| Compound | Space group | Method | Result | measured |
|---|---|---|---|---|
| VMoCl6 | F222 | r2SCAN+U+rVV10 | density 3.12 g/cm³; energy above competing phases 5 meV/atom | - |
| CaGdAu2 | Fm-3m | DFT-r2SCAN | density 10.49 g/cm³; energy above competing phases 31 meV/atom; cohesive energy 4.07 eV/atom; states at Fermi level 0.61 per eV per atom | - |
| SrCa2Se2S | I4mm | vdW-DF-cx | density 3.79 g/cm³ | - |
| Ba2CuPdO4 | Pmmm | DFT-r2SCAN | density 6.81 g/cm³; energy above competing phases 62 meV/atom; cohesive energy 4.70 eV/atom; states at Fermi level 0.25 per eV per atom | - |
| double perovskite Ca2MnWO6 | - | r2SCAN+rVV10 | density 5.84 g/cm³; energy above competing phases -28 meV/atom; cohesive energy 6.18 eV/atom | - |
| Bi2Ir3AsS3 | C2 | r2SCAN+D4 | density 11.19 g/cm³; energy above competing phases 211 meV/atom | - |
| LiLa2NiO5 | Cmcm | DFT-r2SCAN | density 6.42 g/cm³; cohesive energy 5.79 eV/atom; states at Fermi level 0.069 per eV per atom | - |
| Li2CuAuTe2 | P-4m2 | DFT-r2SCAN | density 6.66 g/cm³; energy above competing phases 180 meV/atom; cohesive energy 2.96 eV/atom | - |
| WI2Cl2 | C2/m | r2SCAN+U+rVV10 | density 5.53 g/cm³; energy above competing phases 65 meV/atom | - |
| NaTiF5 | P21/c | r2SCAN+rVV10 | density 3.05 g/cm³; cohesive energy 5.01 eV/atom | - |
| Co2As2O7 (cobalt pyroarsenate) | P-31m | r2SCAN+U | density 4.23 g/cm³ | - |
| GdBi2O4F | P4/mmm | DFT-r2SCAN | density 8.69 g/cm³; energy above competing phases 40 meV/atom; cohesive energy 4.91 eV/atom | - |
| Hf(AsO4)Cl | C2/m | DFT-r2SCAN | density 6.02 g/cm³; energy above competing phases 26 meV/atom; cohesive energy 5.37 eV/atom | - |
| RbBe2Cl5 | P31m | DFT-PBE | density 2.25 g/cm³; energy above competing phases 12 meV/atom; cohesive energy 3.55 eV/atom | - |
| MnSbSe2Br | Pnma | r2SCAN+rVV10 | density 5.48 g/cm³; energy above competing phases -15 meV/atom; cohesive energy 3.34 eV/atom | - |
| Mo2Be3Si | P63/mmc | DFT-r2SCAN | density 6.28 g/cm³; energy above competing phases -25 meV/atom; cohesive energy 4.95 eV/atom; states at Fermi level 0.29 per eV per atom | - |
| Sr2FeOsO6 | P-1 | PBE+U | density 6.55 g/cm³ | - |
| BeAl2S4 | Fd-3m | DFT-PBE | density 2.72 g/cm³; energy above competing phases 16 meV/atom; cohesive energy 4.31 eV/atom | - |
| InAl4As5 | C2 | r2SCAN+rVV10 | density 4.19 g/cm³; energy above competing phases 5 meV/atom; cohesive energy 3.85 eV/atom | - |
| rock-salt YSb | Fm-3m | r2SCAN+rVV10 | density 5.92 g/cm³; energy above competing phases -293 meV/atom; cohesive energy 4.97 eV/atom; states at Fermi level 0.11 per eV per atom | density = 5.97 g/cm³ (298 K), cohesive energy = 911 kJ/mol (heats of formation) |
| TlAg3Te2 | Pmn21 | DFT-PBE | density 7.39 g/cm³; energy above competing phases 27 meV/atom; cohesive energy 2.53 eV/atom | - |
| Sn2C8(P2O7) | R-3 | r2SCAN+rVV10 | density 2.92 g/cm³; cohesive energy 6.19 eV/atom; states at Fermi level 0.003 per eV per atom | - |
| FeCl2·2H2O | Cm | r2SCAN+U+rVV10 | density 2.26 g/cm³ | FeCl2(H2O)2 (monoclinic, C2/m): density = 2.36 g/cm³ |
| Li2CoO3 | C2/m | r2SCAN+U+rVV10 | density 4.25 g/cm³; energy above competing phases -11 meV/atom | - |
| CeCo4Ga | P-6m2 | DFT-r2SCAN | density 8.52 g/cm³; energy above competing phases 139 meV/atom; cohesive energy 4.41 eV/atom; states at Fermi level 0.63 per eV per atom | - |
| NaLi3Rh2Bi2 | P-4m2 | DFT-r2SCAN | density 7.99 g/cm³; energy above competing phases 161 meV/atom; cohesive energy 2.95 eV/atom; states at Fermi level 0.51 per eV per atom | - |
| EuPtAs | I41md | DFT-r2SCAN | density 10.52 g/cm³; energy above competing phases -102 meV/atom; cohesive energy 4.82 eV/atom; states at Fermi level 0.78 per eV per atom | - |
| CdAl2Te4 | I222 | r2SCAN+rVV10 | density 4.86 g/cm³; cohesive energy 3.17 eV/atom | CdAl2Te4 (defect chalcopyrite, I-4): density = 5.1 g/cm³ (structure uncertain) |
| W3P | I-4 | DFT-r2SCAN | density 16.54 g/cm³; energy above competing phases 103 meV/atom; cohesive energy 6.93 eV/atom; states at Fermi level 0.49 per eV per atom | - |
| Pa2USn | P4/mmm | DFT-r2SCAN | density 14.01 g/cm³; energy above competing phases 32 meV/atom; cohesive energy 5.53 eV/atom; states at Fermi level 1.50 per eV per atom | - |
| Co2PtCl6 | P-3m1 | r2SCAN+U | density 4.27 g/cm³; energy above competing phases 111 meV/atom | - |
| UMo2B6 | Immm | DFT-r2SCAN | density 8.88 g/cm³; energy above competing phases 35 meV/atom; cohesive energy 6.50 eV/atom; states at Fermi level 0.34 per eV per atom | - |